{"compound": "Na2SiO3", "space_group": "Cmc21", "system": "holes", "method": "r2SCAN with spin–orbit coupling", "highest power factor over relaxation time (300 K) [×10¹⁰ W/(m K² s)]": 21, "highest power factor over relaxation time (600 K) [×10¹⁰ W/(m K² s)]": 26, "highest power factor over relaxation time (900 K) [×10¹⁰ W/(m K² s)]": 24}